Simulation summary

Within optB86b-vdW, Zn4Ga5Al2 (C2/m) (remark: doubtful: it includes the strain energy of another functional's geometry) is found to have a formation energy of 0.06 eV/atom.
Pt substituting for Ag in Ca2AgO6I (R3) (1 in 4) was studied in WC (remark: doubtful: it includes the strain energy of another functional's geometry), where its energy of substitution equals 1.68 eV.
CoPt3Cu3Ni (C2) was studied in EAM (force field), where its V/N equals 12.3 Å³/atom.
Within HSE06 hybrid DFT, SrMgPt2Si2 (P-3m1) is found to have a mean density of states in a window of roughly ±0.4 eV centred on E_F of 0.304 states/eV per atom.
Within MACE-MPA-0 (machine-learned potential), a neutral Sb vacancy (4-fold site) in BaAgCuSb2 (P4/nmm) (30-atom cell, from the pure elements) is found to have a defect formation energy of 0.78 eV.
Ba2SrV3O9 (P-3m1) was studied in rVV10 (remark: doubtful: the k-mesh, or the interpolation on it, may be too coarse), where its spin polarization ratio near the Fermi energy equals 14.98 % and its maximum local spin moment equals 0.260 μ_B.
Within r2SCAN meta-GGA, the (010) surface of MgOsO4 (Cmmm) (16.2 Å film) is found to have an electron work function of 5.98 eV.
Within HSE06 hybrid DFT, the (100) surface of YAu2Ga2 (I4/mmm) (7.9 Å film) is found to have a mean density of states in a window of roughly ±0.2 eV centred on E_F of 0.510 states/eV per atom.
Within DFT (PBEsol), ScRu4Sn6 (I-42m) is found to have a mean density of states in a window of roughly ±0.4 eV centred on E_F of 0.598 states/eV per atom, a shear modulus (VRH average) of 56.78 GPa, a modulus of elasticity (Hill average) of 149.4 GPa, an elastic stiffness constant C11 of 214.6 GPa, an elastic stiffness constant C12 of 89.43 GPa and an elastic stiffness constant C13 of 97.37 GPa.
The (101) surface of V8Ru (I4/mmm) (8.4 Å film) was studied in r2SCAN meta-GGA, where its mean nearest-neighbour (NN) spacing equals 2.457 Å, its slab thickness between the outermost nuclei equals 7.167 Å and its closest atom–atom distance equals 2.393 Å.
Within HSE06+D3(BJ), USeO5 (P21/m) is found to have a computed E_g (direct) of 4.130 eV.
Sc10Ge3Te3 (P-62m) was studied in rMS-RPBEl, where its mean density of states in a window of roughly ±0.4 eV centred on E_F equals 0.759 states/eV per atom.
Within PBEsol+DMFT, the point defect Ir_Rh in MnRhSi (Pnma) (1 in 8) is found to have a largest long-lived d-shell local moment in the paramagnetic state of 3.464 μ_B and a maximum short-time (τ = 0) d-shell moment of 3.630 μ_B.
The (110) surface of CoPt2Cu (P4/mmm) (5.7 Å film) was studied in r2SCAN meta-GGA, where its electron work function equals 5.13 eV.
A neutral Ru-on-Rh antisite (site 1 of 2) in RuRh3 (I4/mmm) (32-atom cell) was studied in DFT (PBEsol), where its mean density of states in a window of roughly ±0.4 eV centred on E_F equals 1.173 states/eV per atom.
Within vdW-DF2, Ag2Te2Se (C2/m) (remark: doubtful: it includes the strain energy of another functional's geometry) is found to have a formation energy of 0.23 eV/atom.
Within DFT (PBEsol), W substituting for Nb in Rb2NbSeCl5 (I4mm) (1 in 4) is found to have a total magnetic moment per cell of 1 μ_B and a maximum local spin moment of 0.701 μ_B.
The (110) surface of La5Ag4Al (P4/mmm) (10.6 Å film) was studied in DFT-LDA, where its electron work function equals 3.10 eV.
Within DFT (PBEsol), SnGeSSe (Pmmn) (remark: without LO-TO splitting) is found to have a highest-frequency Γ mode without LO–TO splitting of 180 cm^-1.
Within MN15-L, AgAlSnSe4 (Imma) is found to have a computed widest DOS gap near the Fermi level E_F of 0.641 eV and a computed highest occupied to lowest unoccupied eigenvalue gap of 0.641 eV. When AgAlSnSe4 (tetragonal) is measured, the band gap is 1.85 eV.
The (100) surface of MnAg3Se4 (I-42m) (5.8 Å film) was studied in DFT (PBEsol), where its surface energy γ equals 0.34 J/m².
Within PET-OMat-S (machine-learned potential), the point defect Mg_Zn (site 1 of 2) in Au8AgZn5 (I-4) (1 in 10) is found to have an energy of substitution of -0.60 eV.
A (110) film of Co2PtNi2 (about 7 Å thick (on the ordered crystal's own axes)) was studied in r2SCAN meta-GGA, where its magnetization M equals 1.14 μB per atom.
Within SCAN, HfZrTi2As2 (Cmcm) is found to have a mean density of states in a window of roughly ±0.4 eV centred on E_F of 0.539 states/eV per atom.
A neutral Rh-on-Hf antisite in HfRhNiSn (F-43m) (32-atom cell) was studied in HISS, where its mean density of states in a window of roughly ±0.4 eV centred on E_F equals 0.431 states/eV per atom.
Within r2SCAN meta-GGA, the (100) surface of LaAg2Al2 (P4/nmm) (11.0 Å film) is found to have a mean nearest-neighbour (NN) spacing of 2.744 Å, a slab thickness between the outermost nuclei of 8.941 Å and a closest atom–atom distance of 2.531 Å.
Cd substituting for Ag in AgCuIn2Te4 (I-42m) (1 in 4) was studied in r2SCAN meta-GGA, where its energy of substitution equals 0.00 eV.
Pd5Te2 (C2/m) was studied in DFT (PBEsol) (remark: without LO-TO splitting), where its highest-frequency Γ mode without LO–TO splitting equals 191 cm^-1.
Within OFR2, the neutral point defect V_Pd (site 2 of 5) in Mg3Pd12Ag (P4/mmm) (32-atom cell, from the pure elements) (remark: doubtful: it includes the strain energy of another functional's geometry) is found to have a defect formation energy of 1.21 eV.
Within HISS, Ni substituting for Si in Hf3Si2 (P4/mbm) (1 in 12) is found to have a mean density of states in a window of roughly ±0.4 eV centred on E_F of 0.506 states/eV per atom.
The (110) surface of TiNbCN (I41md) (4.6 Å film) was studied in SevenNet-0 (machine-learned potential), where its surface energy γ equals 2.58 J/m².
Bi substituting for Al in beta1-Cu3Al (Fm-3m) (6.25% Bi) was studied in r2SCAN+SOC (remark: doubtful), where its mean density of states in a window of roughly ±0.4 eV centred on E_F equals 0.233 states/eV per atom.